We ran HSE06 on a two-dimensional (2D) nanosheet of Sb3InGa2Se6Te3 (remark: doubtful: it includes the strain energy of another functional's geometry) and found that its ΔE_mix vs. isostructural 2D SbGaSe2Te and 2D SbInSe2Te is -1.841 meV per atom.